DFT results

According to HSE, W on the Hf site paired with F on the O site in ZrHfO₄ in Pc (polar orthorhombic phase, Hf and Zr in alternate (001) planes, charge 0, spin 3/2, on the O site with 2 Hf and 1 Zr at a mean 2.11 Å, about C1 symmetry, nucleus: W with 5 O at 2.04 to 2.16 Å and 1 F at 2.20 Å, part of the defect and with the most spin) (remark: transition-metal guests' couplings missed their lab check; much of the isotropic part may be the PAW potential's error; the PAW potential made test molecules' isotropic parts too large; the orbital term is left out, and may be large; the isotropic part lacks core polarization; in a test radical the isotropic part was over 25% off the all-electron value) has a ¹⁸³W A-tensor principal component with the smallest absolute value of -136 MHz, a ¹⁸³W A-tensor principal component with the second-largest absolute value of -142 MHz and an A(¹⁸³W) principal value (largest in magnitude) of -147 MHz.